an O vacancy near the interface of amorphous Al2O3 on amorphous In3GaZn2O8 (1.1 Å into the amorphous In3GaZn2O8 from interface 1, at a site bonded to 1 Ga + 1 In + 1 Zn) was studied in HSE06 hybrid DFT (remark: one site in one model; one charge is only metastable; the glass itself may hold the carrier; includes a wider rearrangement of the stack; not converged with the cell's size; a lower structure may be missing; this method missed its lab check; includes rebonding), where its vertical level above valence band of amorphous In3GaZn2O8 (charge +1 to +2) equals 1.70 eV, its relaxation energy after the vertical transition (charge +1 to +2) equals 1.45 eV and its mass-weighted displacement ΔQ between the charge states (+2/+1) equals 24.7 amu^½ Å. Within HSE06 hybrid DFT, an O vacancy near the interface of amorphous HfO2 on amorphous In3GaZn2O8 (0.5 Å into the amorphous In3GaZn2O8 from interface 1, at a site bonded to 1 Ga + 1 Hf + 1 Zn) (remark: one site in one model; one charge is only metastable; the glass itself may hold the carrier; a lower structure may be missing; this method missed its lab check; includes rebonding) is found to have a vertical level above valence band of amorphous In3GaZn2O8 (charge +1 to +2) of -0.08 eV, a relaxation energy after the vertical transition (charge +1 to +2) of 2.48 eV and a mass-weighted displacement ΔQ between the charge states (+2/+1) of 15.0 amu^½ Å.